Computed values

Within r2SCAN+rVV10, a surface Cu atom (bonded to 8 Cu, and to C of the adsorbate; level with the adsorbate-free surface's top heavy atom; one of 4 alike) beside reacted W(CO)6 (split into C5O5W (on Cu) and CO (on Cu)) on Cu(100) (clean surface) (adsorbate coverage of 0.99 per nm²) (remark: other products may be lower) is found to have a minimum Cu–Cu bond length of 2.45 Å, a largest bonded Cu–Cu distance of 2.55 Å and a substrate–adsorbate bond distance d(Cu–C) of 2.10 Å.

Ir in solid solution in tantalum(III) nitride (TaN) (No. 187) (chemical potentials bounded by the elemental phases or spontaneous vacancy formation, competing compounds not considered) was studied in optB86b-vdW on r2SCAN geometries (remark: the same calculation in r2SCAN missed its lab check), where its equilibrium activation energy Q for diffusion via N vacancies in the Ta-rich limit, measured from its lowest-energy site equals 7.59 eV and its activation energy for N-vacancy-mediated diffusion at equilibrium under N-rich conditions, referenced to the most stable site equals 15.60 eV.

Within HSE06 on r2SCAN+rVV10 geometries, polar orthorhombic ZrO2 (space group Pca2₁) ((101) orientation, 0% biaxial strain, uniform P reversal, +P → tetragonal → -P) is found to have a theoretical bandgap (at the transition state) of 5.8 eV.

a (001)-oriented anatase TiO2/HfO2 superlattice (2 then 1 cation planes, unstressed, s.g. C2/c, ideal-anatase setting with a ≤ b, monodomain, 0 K, at constant strain) was studied in DFT (PBEsol) (remark: the same calculation in r2SCAN+rVV10 missed its lab check), where its lowest principal static dielectric constant equals 19.3, its intermediate principal static dielectric constant equals 48.3 and its largest principal static dielectric constant equals 54.9.

The Ga vacancy at the Ga-core 30° Shockley partial in gallium monophosphide (GaP) (No. 216) (Burgers vector 1/6⟨112⟩, line along ⟨110⟩, glide plane (111), core structure: glide set, with its core atoms paired along the line, one defect per 15.4 Å of line) was studied in HSE06 on r2SCAN geometries (remark: the same calculation in r2SCAN missed its lab check in Si; includes the potential of a charged line, which depends on the cell), where its Eb to the dislocation (Eb > 0 attractive), EF − E_VBM = 0.71 eV equals 1.73 eV and its Eb to the dislocation (Eb > 0 attractive), EF − E_VBM = 1.96 eV equals 0.37 eV.

decomposition of adsorbed CHCN to adsorbed CH and adsorbed CN on Al/Ru-terminated RuAl(110) was studied in harmonic transition-state theory on r2SCAN+rVV10//rev-vdW-DF2 (remark: the same calculation in rev-vdW-DF2 missed its lab check on barriers; the slab's lower magnetic state isn't used), where its log10(kf/s⁻¹) at 200 °C equals 8.7, its log10(kf/s⁻¹) at 300 °C equals 9.5, its log10(kf/s⁻¹) at 400 °C equals 10.1 and its log10(k_rev/s⁻¹) at 300 °C, per site at unit coverages equals 0.0.

the elementary step BH2F* + * → BH2* + F* on Rh(100) was studied in RPBE//rev-vdW-DF2 (remark: the path may rise further; only an estimate, as no saddle converged; further bonds break past the saddle), where its activation barrier relative to the adsorbed reactant equals 0.01 eV and its Ea,app (from the gas-phase reactant) equals 0.05 eV.

the protonolysis reaction Ni(CH2CHCH2)2(g) + CH3SH(g) → Ni(CH2CHCH2)(CH3S)(g) + CH3CHCH2(g) was studied in ωB97X-D3(BJ), where its Ni–C bond distance (reacting bond, first reactant) equals 1.97 Å, its Ni–C Mayer bond order in the first reactant (reacting bond) equals 1.75, its Hirshfeld charge q_Ni in reactant 1 equals 0.10 e, its length of the hydrogen–sulfur bond that reacts in the second reactant equals 1.34 Å and its Mayer bond order (MBO) of the reactive H–S bond in the second reactant equals 0.98.

F migration by the interstitial mechanism in NbB2 (P6/mmm) was studied in RPBE on rescaled r2SCAN geometries (remark: not checked against measurements; the real crystal is probably full of vacancies, unlike this ideal one), where its Em (3D diffusion, without ZPE) equals 0.93 eV and its 3D diffusion barrier with r2SCAN zero-point correction equals 0.90 eV.

Within ωB97M-V/C-PCM//B3LYP-D4, the aqueous wet-etch step cleaving the Ta-N bond of TaO(OH)2-NHTaO(OH)2 with HO2⁻ as an intact O-O-bonded species, TaO(OH)2-NHTaO(OH)2 representing the oxidised surface of Ta nitride (explicit solvation by 3 further H2O, 1 mol dm⁻³ etchant, mechanism in which the metal first coordinates the new ligand) (remark: this method missed its lab check; the change with temperature is unreliable; the metal has fewer neighbors than in many solids, so may react far more easily than its film; the metal may hold too few waters; ωB97M-V's barriers on metals are below measured ones; forms with a further bridge, which can be much lower, were left out) is found to have a log₁₀(k_TST/s⁻¹) per bond (80 °C, [etchant] = 1 M) of 3.8.

Within PBEsol on HSE06 geometries, interstitial H paired with an Al vacancy in theta-aluminum(III) oxide (No. 12) (charge -1, spin 1/2, on the Al site with 4 O at a mean 1.77 Å, about Cs symmetry, nucleus: O with 4 Al at 1.80 to 2.02 Å, 2.61 Å from the atom with the most spin, mean of 2 alike) is found to have an isotropic part of the ¹⁷O hyperfine tensor of -4.95 MHz, an axial component of the ¹⁷O hyperfine tensor, (A∥ − A_iso)/2 of -7.13 MHz, a ¹⁷O CQ of -0.90 MHz and an integrated spin magnetization in the atom's Voronoi volume of 0.041 electrons.

Within r2SCAN+rVV10 on rev-vdW-DF2 geometries, an ordered monolayer of the thiol C6H6S (R-SH → RS* + H*, R = phenyl, H* on a surface anion) on bare rutile GeO2(110) (remark: not checked against measurements; sensitive to the slab's thickness; a small difference, which magnifies errors) is found to have a reaction energy per additional molecule as coverage goes from 2.80 to 3.74 nm⁻² (negative if favourable) of -0.3 eV.